First-principles data

- interstitial F in a stack of amorphous SiO2 between TaN(001) electrodes with 4.0 more O per nm², 1.7 Å from the electrode's outer plane at interface 1, 8.0×10¹³ per cm²: r²SCAN (remark: one site in one model; not checked against measurements) formation energy at the electrode's Fermi level (against F2 molecules) -4.28 eV
- Si on Ru's site in a stack of amorphous Al2O3 between Ru(0001) electrodes, in the electrode's outer plane at interface 1, at a site bonded to 1 O + 9 Ru, 10.5×10¹³ per cm²: PBEsol (remark: one site in one model; not checked against measurements) formation energy at the electrode's Fermi level (against Si and hcp Ru) -1.79 eV
- Y on Al's site in a stack of amorphous Al2O3 between Mo(110) electrodes with 6.2 more O per nm², 8.5 Å from the electrode's outer plane at interface 2, in the amorphous Al2O3, at a site bonded to 4 O, 8.9×10¹³ per cm²: HSE06 (remark: one site in one model; the defect moves or rebonds away from this site; includes a wider rearrangement of the stack; a hybrid's energy for a metal is a doubtful reference; not checked against measurements) formation energy at the electrode's Fermi level (against hcp Y and fcc Al) 0.03 eV